First-principles data

| Crystal | Symmetry | Case | Method | Remark | Result |
|---|---|---|---|---|---|
| monoclinic hafnium dioxide | P2_1/c, #14 | vacancy-scandium pair (Va_{O}–Sc_{Hf}), 3-fold Hf-coordinated O site, mean distance 2.08 Å, total magnetic moment 0 μB for q = +1 and 1 μB for q = 0, metastable configuration for q = 0 | DD-r2SCAN | the host also self-traps holes; such values missed their lab check | vertical optical emission energy, defect to valence band, charge 0 before capture 3.18 eV; vertical valence-band-to-defect transition energy, initial charge +1 5.81 eV |
| beta-gallia | - | vacancy-carbon pair (Va_{O}–C_{O}), first O site 4-coordinate by Ga, mean 2.01 Å, second O site 3-coordinate by Ga, mean 1.87 Å, spin-only moments 0 μB (charge +2) and 1 μB (charge +1), charge +1 in a higher-lying local minimum | HISS | one charge is never the lowest (negative U); the host also self-traps holes; such values missed their lab check | vertical optical emission energy, defect to valence band, charge +1 before capture 1.75 eV |
| hexagonal gallium(III) nitride | - | vacancy-zinc pair (Va_{Ga}–Zn_{Ga}), net magnetization 2 μB (q = 0), 3 μB (q = -1), metastable geometry for q = 0 | HSE06 | the same atoms are lower as another defect; may be a broken-symmetry spin state; the spin is unsure; such energies were too low in their lab check | vertical transition energy for radiative electron capture, initial charge state 0 1.73 eV; vertical photoionisation energy for electron release from charge state -1 2.67 eV; vertical optical emission energy, defect to valence band, charge -1 before capture 0.54 eV; vertical valence-band-to-defect transition energy, initial charge 0 1.48 eV |
| hafnium zirconate (HfZrO4) | Pc, #7 | hydrogen-tungsten pair (H_{i}–W_{Hf}), net magnetization 2 μB (q = +1), 1 μB (q = 0), metastable geometry for q = 0 | HSE06 | the host also self-traps holes; such energies were too low in their lab check | vertical optical emission energy, defect to valence band, charge 0 before capture 3.78 eV |
| anatase (titania) | - | substitutional zinc impurity at the titanium site, net spin moment: 1 μB for charge +1, 0 μB for charge 0 | HSE06 | the same atoms are lower as another defect; such energies were too low in their lab check | vertical transition energy for radiative electron capture, initial charge state +1 1.25 eV |
| bixbyite indium sesquioxide | - | hydrogen-nitrogen pair (H_{i}–N_{O}), net magnetization 1 μB (q = +1), 0 μB (q = 0), metastable geometry for q = 0 | HSE06 | one charge is never the lowest (negative U); the host also self-traps holes; such energies were too low in their lab check | vertical optical emission energy, defect to valence band, charge 0 before capture 0.58 eV |
| c-elemental silicon | - | silicon-antimony pair (Si_{i}–Sb_{Si}), net magnetization 0 μB (q = +1), 1 μB (q = 0), metastable geometry for q = +1 | HISS | it has rearranged away from the named sites; such values missed their lab check | vertical transition energy for radiative electron capture, initial charge state +1 1.07 eV; vertical photoionisation energy for electron release from charge state 0 1.16 eV; vertical optical emission energy, defect to valence band, charge 0 before capture 0.26 eV; vertical valence-band-to-defect transition energy, initial charge +1 0.35 eV |
| α-quartz silicon dioxide | - | zirconium-sulfur pair (Zr_{Si}–S_{O}), net magnetization 1 μB (q = +3), 0 μB (q = +2), metastable geometry for q = +3 | r²SCAN | it has rearranged away from the named sites; an unsure charge correction; one charge would lose its carrier to a band; such energies were too low in their lab check | vertical transition energy for radiative electron capture, initial charge state +3 5.90 eV; vertical valence-band-to-defect transition energy, initial charge +3 0.70 eV |